V₂IrC (R3m) was studied in DFT-LDA, where its DOS within ~0.2 eV of EF equals 0.625 states/eV per atom and its mean Fermi velocity ⟨vF⟩ equals 2.995 10⁵ m/s.